When rhombohedral MnFeCo3Ni3 in R-3m is calculated with SevenNet-0 (machine-learned potential), the GH is 46.53 GPa, the polycrystalline Young's modulus (Hill) is 124.6 GPa, the elastic constant C11 is 213.7 GPa, the elastic constant C12 is 107.0 GPa, the elastic constant C13 is 80.74 GPa and the elastic constant C33 is 196.9 GPa. When monoclinic HfZrV2S8 in P2/m (magnetic ordering: ferromagnetic) is calculated with PBE+D3(BJ), the formation energy from the elements is -1.25 eV/atom. When monoclinic AgAlW2O8 in C2/c is calculated with PBEsol, the density is 7.832 g/cc, the ⟨dNN⟩ is 1.882 Å, the lattice parameter a is 9.333 Å, the unit-cell edge length b is 11.49 Å, the c is 4.987 Å and the ∠(a, c) of the conventional cell is 90.92 deg. We ran SCAN on cubic GeSiO4 in F-43m and found that its formation energy from the elements is -2.35 eV/atom. We ran PBEsol on tetragonal KBiGe2O6 in I-42m (in the unit cell of KBiHf2O6) and found that its electron band mass is 4.28 m_e. We ran PBEsol on MgMn4S6 in R-3 and found that its mean atomic volume is 15.2 Å^3/atom. When LuNi2B2C in I4/mmm (-1% biaxial strain in the (110) plane) is calculated with PET-OMat-S (machine-learned potential), the mean atomic volume is 10.4 Å^3/atom. We ran r2SCAN+rVV10 on tetragonal Zn3Sn5O8 in P4mm (remark: doubtful: it includes the strain energy of another functional's geometry) and found that its formation energy from the elements is -1.32 eV/atom.